Calculated properties

hydroxylated monoclinic ZrO2(-111), with 4.5 bridging OH per nm², surface Zr atom (bonded to 6 O, and to N of the adsorbate; 1.4 Å below the adsorbate-free surface's top heavy atom; one of 2 alike) beside intact adsorbed Hf(NEtMe)4, coverage 0.75 per nm² by PBEsol ΔSCF on r2SCAN+rVV10 geometries (remark: its lab check passed, but had no case like this; at best metastable, as a reacted form is lower; a bond of the surface opens; less sure for a transition metal in a compound) -> core-level Zr 3d5/2 binding-energy shift (relative to the substrate's own line) -0.02 eV
zinc-blende GaAs [F-43m], As on Ga's site next to Cu on Ga's site, in its lowest form at each charge by hybrid DFT (HSE06) -> change in formation energy at a hydrostatic volume change of -1.5% (charge -1, Fermi level at the valence band top) 13 meV, change in formation energy at a hydrostatic volume change of +1.5% (charge -1, Fermi level at the valence band top) -15 meV, change in formation energy at -2% biaxial strain in the (001) plane in the most favourable orientation (charge -1, Fermi level at the valence band top) -82 meV, change in formation energy at +2% biaxial strain in the (001) plane in the most favourable orientation (charge -1, Fermi level at the valence band top) -179 meV, change in formation energy at -1% strain under uniaxial stress along [110] in the most favourable orientation (charge -1, Fermi level at the valence band top) -67 meV, change in formation energy at +1% strain under uniaxial stress along [110] in the most favourable orientation (charge -1, Fermi level at the valence band top) -55 meV
BPSG with an atomic ratio B:P:Si = 3:2:14 (modeled as Si28B6P4O75), reaction Si-O + H2S → Si-SH + H-O of one molecule with one Si-O bond, one scissile bond of 1.62 Å selected for a low-lying transition state, with 4 O around the target Si and 2 Si around the leaving O, whose other bond is at 144° to it by PBE0-D3(BJ) on r2SCAN+rVV10 geometries (remark: barely checked against measurements; the glass is a bond-switching model; probably about 0.2 eV too low, to judge by coupled cluster on molecules) -> transition-state energy (relative to the free gas and the empty glass) 1.12 eV, activation barrier (from the molecule's lowest state beside the bond) 1.44 eV
wurtzite GaN [P63mc], Mg on Ga's site next to a vacancy of Ga, net spin 2 μB at charge 0 and 3 μB at charge -1, in a metastable form at charge 0 by DD-r2SCAN (remark: may be a broken-symmetry spin state; the spin is unsure; the carrier changes its orbital on the way; such barriers missed their lab check, and real ones can be far lower) -> Marcus capture barrier (hole capture at charge -1) 0.35 eV
amorphous SiO2 on amorphous InGaZnO4 (model 2), added F atom (bonded to 1 Ga at 1.85 Å; 4.0 Å into the amorphous InGaZnO4 from the interface) at an O vacancy with added F (charge +1; 4.0 Å into the amorphous InGaZnO4 from the interface) in a stack by r2SCAN ΔSCF on HSE06 geometries (remark: atoms' shifts narrowly missed their lab check; one small model of the interface; includes a wider rearrangement of the stack; atoms move off their sites) -> core-level F 1s binding energy (from the valence band maximum of amorphous InGaZnO4, calibrated to one measured line) 683.17 eV
bare (110)-oriented tantalum surface, N atom (in NH; bonded to H, and to 4 Ta of the surface) of the adsorbed product of the step NH2* → NH* + H* (earlier: NH2 is adsorbed alone), at a coverage of 0.81/nm² by PBEsol ΔSCF on r2SCAN+rVV10 geometries (remark: not checked against measurements; the product may have lower forms) -> core-level N 1s binding-energy shift (relative to N bonded to 3 H in gaseous NH3, after adding the adsorbate-free surface's work function) -3.11 eV
OH⁻-mediated Al–N bond scission in the AlN model cluster AlF2(H2O)-NHAl(OH)2(H2O) in water, 3 additional explicit water molecules, 1 M etchant, hydrolysis by ωB97M-V/C-PCM//B3LYP-D4 (remark: this method missed its lab check; the metal has fewer neighbors than in many solids, so may react far more easily than its film; the metal may hold too few waters; ωB97M-V's barriers on metals are below measured ones; forms with a further bridge, which can be much lower, were left out) -> Gibbs energy barrier at 25 °C (largest rise from the reactants or any minimum reached first) 26.7 kJ/mol, log10 of the Eyring rate per bond in s⁻¹ (25 °C, 1 mol/L of etchant) 8.1
gas-phase abstraction Co(EtCp)2 + CH3 → Co(cyclo[C(CH2CH2)CHCHCHCH])(EtCp) + CH4 by PBE0-D3(BJ)//ωB97X-D3(BJ) (remark: the same calculation in ωB97M-V missed its lab check on activation energies) -> activation enthalpy at 298 K (from separated reactants, triplet path) 37.5 kJ/mol